Calculations on triclinic CsGaBr3 (cesium gallium bromide) in P-1, No. 2 with GGA-PBEsol yield an elastic Debye temperature of 85.63 K. With GGA-PBEsol, we obtain for Co2RhNi3Cd6 in Immm an energy of formation of 0.14 eV per atom. Calculations on Mg2Si2PSb2As in C2 with r²SCAN+rVV10 yield a volume of 25.6 Å³ per atom. With HSE06+D3, we obtain for CdI2-type vanadium(II) iodide (uniaxial strain ∥ [1-100]: +3%, transverse dimensions constant) (remark: without LO-TO splitting) a top optical phonon of 207 cm⁻¹. With HSE, we obtain for rhombohedral Ga3Al2P2Sb3 in R3m, No. 160 a calculated band gap of 0.88 eV. With LDA, we obtain for orthorhombic Li2GeSe3 in Imm2, No. 44 a calculated band gap of 0.53 eV. Calculations on orthorhombic Ca2MgNi2 intermetallic in Immm, No. 71 with PET-OMat-S (machine-learned potential) yield a lowest optical phonon at the zone centre (negative if imaginary) of 128.3 cm⁻¹. Calculations on monoclinic Cu3Si2 (copper silicide) in C2/m, No. 12 (at the lattice parameters of Cu3Ga2) with GGA-PBEsol yield a mean distance to the nearest neighbour of 2.562 Å and a mean distance from the Si site to its 12 nearest neighbours of 2.622 Å. With r²SCAN, we obtain for tetragonal HfCoCuSi2 (hafnium cobalt copper silicide) in I-4m2, No. 119 a volume of 13.5 Å³ per atom. With LDA, we obtain for NaNCO in R3m (at 10 GPa) a calculated band gap of 4.46 eV. With r²SCAN+SOC, we obtain for Mo2PdSi3 in Amm2 (on the lattice of Mo2GeSi3) a density of states within about 0.2 eV of the Fermi level of 0.720 states/eV per atom. With vdW-DF2, we obtain for tetragonal ScTi4Cu intermetallic in P4/mmm, No. 123 a calculated band gap of 0.00 eV. With GGA-PBEsol, we obtain for orthorhombic RbNiH (rubidium nickel hydride) in Cmcm, No. 63 an energy of formation of 0.12 eV per atom. With HSEsol, we obtain for trigonal AuCuCoSn intermetallic in P3m1, No. 156 (pressurized to 15 GPa) a calculated band gap of 0.00 eV. Calculations on cubic Ca3SbBr3 in Pm-3m, No. 221 with PET-MAD-S 1.6 (machine-learned potential) (remark: without LO-TO splitting) yield a top optical phonon of 222 cm⁻¹. With HSE06+D3(BJ), we obtain for triclinic H2InBr5 in P1, No. 1 a volume of 27.9 Å³ per atom. With LDA, we obtain for GaAlP2 in P21/m a volume of 20.1 Å³ per atom. With r²SCAN+rVV10+SOC, we obtain for rhombohedral HgSnS2 (mercury tin sulfide) in R-3m, No. 166 an energy of formation of -0.34 eV per atom. Calculations on Rh2LiSi2 in P4/mbm (on the lattice of Rh2PdSi2) with GGA-PBEsol yield a density of states within about 0.2 eV of the Fermi level of 0.235 states/eV per atom. With rVV10, we obtain for orthorhombic TiMoTe4 (titanium molybdenum telluride) in Pmmn, No. 59 an energy of formation of -0.31 eV per atom. Calculations on hexagonal BaGeTeO6 in P-6c2, No. 188 with GW (G₀W₀@HSE06) yield a calculated smallest direct gap of 6.556 eV. Calculations on tetragonal Zn4SSe3 in I-42m, No. 121 (ε_[001] = +1%, uniaxial) with GGA-PBEsol yield an energy relative to the unstrained cell of 0.348 meV/atom and a uniaxial stress, positive in tension of 0.525 GPa. With r²SCAN, we obtain for orthorhombic Mg2NiGa3 intermetallic in Pmm2, No. 25 a density of states within about 0.2 eV of the Fermi level of 0.326 states/eV per atom. With HSE, we obtain for monoclinic Ca2SnGeSe4 in P2/m, No. 10 an energy of formation of -1.18 eV per atom. With r²SCAN+rVV10, we obtain for orthorhombic Rb3NaCuI5 (rubidium sodium copper iodide) in Imm2, No. 44 an energy of formation of -1.50 eV per atom. With optB88-vdW, we obtain for Cu3Au-type TiIr3 (+2% (111) biaxial strain) a density of states within about 0.2 eV of the Fermi level of 0.731 states/eV per atom and a mean Fermi velocity of 4.616 10⁵ m/s. With PBEsol+D4, we obtain for tetragonal AlInN2 (aluminum indium nitride) in P-4m2, No. 115 (remark: doubtful) a mean electronic relative permittivity of 6.252 and a long-wavelength refractive index (mean over directions) of 2.500. Calculations on CuAu-type NbIr (+0.8% (110) biaxial strain) with N12 (remark: without LO-TO splitting) yield a top optical phonon of 198 cm⁻¹. Calculations on trigonal LiScSSe in P3m1, No. 156 with HSE yield a volume of 21.0 Å³ per atom. Calculations on monoclinic SnGe5S2Te4 in Cm, No. 8 (ε_[100] = +1%, uniaxial) with HSE yield a volume of 26.6 Å³ per atom. Calculations on trigonal TiSnSe4 (titanium tin selenide) in P-3m1, No. 164 with rVV10 yield a bulk modulus of 36 GPa. With r²SCAN, we obtain for tetragonal CaAgCuSi2 (calcium silver copper silicide) in I-4m2, No. 119 (pressurized to 3 GPa) a lattice constant a of 4.098 Å, a lattice constant c of 10.15 Å, a density of 5.213 g/cm³, a mean distance to the nearest neighbour of 2.531 Å, a shortest distance from Ca to its first shell of neighbours of 3.116 Å and a longest distance from Ca to its first shell of neighbours of 3.262 Å.